* Al6 Ca1 Y2 (P6/mmm): r2SCAN (remark: metallic, and in good metals electrons carry most of the heat) ratio of bulk to shear moduli (K/G) 1.17, longitudinal wave velocity 6.69 km/s, vt 4.23 km/s, Debye-averaged speed of sound 4.65 km/s, Debye temperature (ΘD) 499 K, minimal lattice thermal conductivity (k_min) 1.1 W/(m·K)
* K2 O6 Pu3 (C2/m): r2SCAN NN Pu–O separation 2.27 angstrom, NN K–O separation 2.85 angstrom
* BaRh3Ge2 (Imma): r2SCAN spectral reflectance R(λ) at 450 nm 48 %, spectral reflectance R(λ) at 550 nm 51 %, spectral reflectance R(λ) at 633 nm 52 %, spectral reflectance R(λ) at 650 nm 52 %
* Ag6 As2 Sr1 (P4/mmm): r2SCAN formation enthalpy -0.28 eV per atom
* C1 Sb1 Ti2 (R-3m): r2SCAN Sb 5p PDOS per atom integrated over occupied states 3.6, Sb 5p-band center vs. EF (occupied states) -3.88 eV
* O2 Sn3 Sr9 (P-3m1): r2SCAN ratio of bulk to shear moduli (K/G) 1.19, longitudinal wave velocity 4.23 km/s, vt 2.66 km/s, Debye-averaged speed of sound 2.93 km/s, Debye temperature (ΘD) 279 K, minimal lattice thermal conductivity (k_min) 0.54 W/(m·K)
* Na1 S1 Te1 Y1 (R3m): r2SCAN+rVV10 average volume per atom 26.5 Å^3/atom
* Ag1 Mg2 Rh1 (P4/mmm): r2SCAN (remark: metallic, and in good metals electrons carry most of the heat) ratio of bulk to shear moduli (K/G) 3.40, longitudinal wave velocity 4.52 km/s, vt 2.08 km/s, Debye-averaged speed of sound 2.34 km/s, Debye temperature (ΘD) 276 K, minimal lattice thermal conductivity (k_min) 0.76 W/(m·K)